First-principles data

1. ZnK2CdF6 (P4/mmm), at 3 GPa: mBEEF calculated direct gap E_g,dir 5.792 eV
2. In3AlP3As (P3m1, #156), -2.25% isotropic strain within the (0001) plane: r2SCAN meta-GGA volume 24.2 Å³ per atom
3. stannite CuMn2InSe4, -0.5% [110] uniaxial strain: LC-ωPBE calculated direct gap E_g,dir 6.444 eV, maximum local spin moment 4.532 μ_B
4. ZrPt2S2Se4 (P3m1, #156): HSE06+D3(BJ) (remark: doubtful: it includes the strain energy of another functional's geometry) formation energy from the elements -0.86 eV per atom
5. HfTi2C4 (Immm): DFT (PBEsol) crystallographic density D_x 8.248 g/cm³, avg. NN distance r_NN 1.904 Å, lattice constant a 2.727 Å, cell length b 3.202 Å, cell parameter along the c axis 14.86 Å, mean first-shell distance ⟨R⟩ for the C site 1.731 Å
6. Co2ZrSi2 (I4/mmm, #139), -3% [100] uniaxial strain: HSE12s N(E) within ~0.2 eV of E_F 0.278 states/eV per atom
7. NpPt2Ge2 (I4/mmm, #139): DFT (PBEsol) (remark: not the ground state) volume 17.8 Å³ per atom
8. TiSeO5 (C2/c, #15): PET-OMat-S (machine-learned potential) softest optical mode frequency at q = 0 (negative if unstable) -263.4 cm^-1